First-principles data

compound & space group & functional & refractive index anisotropy (Δn) & n & lab value \\
\hline
Ga$_4$GeSb$_2$Se & I$\bar{4}$ & r2SCAN, of the electrons alone, at long wavelengths & 0.053 & 3.787 & - \\
Na$_3$Sr$_2$TaO$_6$ & Fddd & PBE0, of the electrons alone, at long wavelengths & 0.067 & 1.770 & - \\
Cu2Nb8O21 & C2/m & r2SCAN, of the electrons alone, at long wavelengths & 0.180 & 2.721 & - \\
Ag$_2$MgGeO$_4$ & Pc & r2SCAN, of the electrons alone, at long wavelengths & 0.029 & 2.016 & - \\
Li$_4$CoMn$_3$(PO$_4$)$_4$ & Pm & HSE06, on the structure from r2SCAN+U, of the electrons alone, at long wavelengths & 0.014 & 1.681 & - \\
Li2CaGeO4 & I-42m & HSE06, of the electrons alone, at long wavelengths & 0.009 & 1.731 & - \\
Nd$_2$Sn$_2$O$_7$ (neodymium stannate) & Fd$\bar{3}$m & r2SCANh, of the electrons alone, at long wavelengths & 0.000 & 1.991 & - \\
FeVSbO6 & P42nm & HSE06, on the structure from r2SCAN+U, of the electrons alone, at long wavelengths & 0.119 & 2.336 & - \\
PbY$_2$Si$_2$Se$_8$ & Cc & r2SCAN, of the electrons alone, at long wavelengths & 0.078 & 2.720 & - \\
MgCdS$_2$ & I$\bar{4}$2d & HSEsol, of the electrons alone, at long wavelengths & 0.002 & 2.114 & - \\
Sn$_3$O$_4$ (tritin tetroxide) & P4$_2$/mbc & r2SCAN, of the electrons alone, at long wavelengths & 0.033 & 2.269 & - \\
GaAlSb2 & R3m & HSE06+D3, of the electrons alone, at long wavelengths & 0.016 & 3.374 & - \\
ZnInGaSe$_4$ & I$\bar{4}$ & r2SCANh, of the electrons alone, at long wavelengths & 0.018 & 2.507 & - \\
orthorhombic perovskite yttrium indium oxide & - & HSE06, of the electrons alone, at long wavelengths & 0.039 & 2.002 & - \\
Sr$_2$ZnSbP & Cmc2$_1$ & r2SCAN, of the electrons alone, at long wavelengths & 0.340 & 2.937 & - \\
Ti2SnO6 & P-31m & r2SCANh, of the electrons alone, at long wavelengths & 0.244 & 2.289 & - \\
Ag$_2$Al$_2$Te$_3$Se & C2 & HSEsol, of the electrons alone, at long wavelengths & 0.035 & 2.649 & - \\
BaBi$_2$O$_6$ & P$\bar{3}$1m & PBE0, of the electrons alone, at long wavelengths & 0.257 & 1.912 & - \\
Ag$_2$Ga$_2$Te$_3$Se & C2 & HSEsol, of the electrons alone, at long wavelengths & 0.016 & 2.930 & - \\
Ba3GeO5 & I4/mcm & r2SCAN0, of the electrons alone, at long wavelengths & 0.001 & 1.840 & Ba3GeO5 (tetragonal): refractive index 1.9 (at 589 nm, least principal value) \\
hawleyite (cadmium sulphide) & - & r2SCAN, of the electrons alone, at long wavelengths & 0.000 & 2.344 & refractive index 2.5 (hawleyite, at 589 nm); CdS (P63mc): size of the birefringence 0.018 (single crystal, at 650 nm) \\
BaMg3GeN4 & Cm & r2SCANh, of the electrons alone, at long wavelengths & 0.042 & 2.296 & - \\
La$_2$Bi$_4$O$_9$ & C2 & r2SCANh, of the electrons alone, at long wavelengths & 0.080 & 2.277 & - \\
ScInS$_3$ & Cmc2$_1$ & r2SCAN, of the electrons alone, at long wavelengths & 0.392 & 2.487 & - \\